Calculated properties

Formula & Symmetry & Method & Result \\
\hline
K$_{4}$TlCe$_{3}$Se$_{8}$ & R$\bar{3}$m, No. 166 & r2SCAN+rVV10 & electrons per atom (filled shells, Ce 4f) 1.1; band centre from the Fermi level (filled shells, Ce 4f) -0.47 eV; electrons per atom (filled shells, Se 4p) 4.8; band centre from the Fermi level (filled shells, Se 4p) -2.17 eV \\
Ca$_{2}$HoTaO$_{6}$ & P2$_{1}$/c, No. 14 & DFT-r2SCAN & electrons per atom (filled shells, Ho 5d) 1.3; band centre from the valence band top (filled shells, Ho 5d) -2.31 eV; electrons per atom (filled shells, Ta 5d) 2.3; band centre from the valence band top (filled shells, Ta 5d) -3.17 eV; electrons per atom (filled shells, O 2p) 5.1; band centre from the valence band top (filled shells, O 2p) -1.60 eV \\
C14H11N3O5 & P-1 & r2SCAN+rVV10 & electrons per atom (filled shells, N 2p) 2.3; band centre from the valence band top (filled shells, N 2p) -6.92 eV \\
Y$_{3}$PtAl$_{3}$Sn$_{2}$ & P$\bar{6}$2m, No. 189 & DFT-r2SCAN & electrons per atom (filled shells, Sn 5s) 1.2; band centre from the Fermi level (filled shells, Sn 5s) -8.28 eV; electrons per atom (filled shells, Sn 5p) 3.0; band centre from the Fermi level (filled shells, Sn 5p) -3.02 eV \\
ScPd$_{6}$Ga$_{2}$ & C2/m, No. 12 & DFT-r2SCAN & electrons per atom (filled shells, Ga 4p) 2.2; band centre from the Fermi level (filled shells, Ga 4p) -3.58 eV \\
CuScSn2Se5 & Cmc21 & r2SCAN+rVV10 & electrons per atom (filled shells, Se 4p) 4.6; band centre from the Fermi level (filled shells, Se 4p) -2.55 eV \\
Ru$_{2}$PdGa$_{3}$ & Cmmm, No. 65 & DFT-r2SCAN & electrons per atom (filled shells, Ga 4p) 2.0; band centre from the Fermi level (filled shells, Ga 4p) -4.28 eV \\
K$_{3}$La$_{2}$ThS$_{6}$ & C2/m, No. 12 & r2SCAN+rVV10 & electrons per atom (filled shells, K 3p) 6.0; band centre from the Fermi level (filled shells, K 3p) -15.41 eV; electrons per atom (filled shells, La 5d) 1.8; electrons per atom (filled shells, La 4f) 0.2; band centre from the Fermi level (filled shells, La 4f) -3.64 eV; electrons per atom (filled shells, Th 6d) 2.4 \\
Ca$_{2}$Pt$_{4}$Ga$_{3}$Si & P$\bar{4}$m2, No. 115 & DFT-r2SCAN & electrons per atom (filled shells, Pt 5d) 9.0; band centre from the Fermi level (filled shells, Pt 5d) -3.88 eV; electrons per atom (filled shells, Ga 4s) 1.3; band centre from the Fermi level (filled shells, Ga 4s) -6.94 eV; electrons per atom (filled shells, Ga 4p) 2.4; band centre from the Fermi level (filled shells, Ga 4p) -3.59 eV \\
La$_{2}$Co$_{2}$Cl & P$\bar{6}$m2, No. 187 & DFT-r2SCAN & electrons per atom (filled shells, Cl 3p) 5.4; band centre from the Fermi level (filled shells, Cl 3p) -6.49 eV \\
Ba$_{2}$SrGa$_{2}$Al$_{3}$ & P6$_{3}$/mmc, No. 194 & DFT-r2SCAN & electrons per atom (filled shells, Al 3p) 2.4; band centre from the Fermi level (filled shells, Al 3p) -2.49 eV \\
KYTi$_{2}$O$_{6}$ & C2/c, No. 15 & DFT-r2SCAN & electrons per atom (filled shells, O 2p) 4.9; band centre from the valence band top (filled shells, O 2p) -1.59 eV \\